Calculated properties

Ca₂SSe₄Zn₃ in R3m
functional: DFT-PBEsol
remark: without LO-TO splitting
highest-frequency Γ mode without LO–TO splitting: 319 cm-1